First-principles data

HSEsol gives AgBi3O6 (P2/m) a calculated Eg^dir of 1.70 eV, a calculated band gap including spin-orbit coupling of 1.50 eV, a ρ of 9.30 g/cm³ and an energy above the lowest-energy combination of other phases of 75 meV atom⁻¹.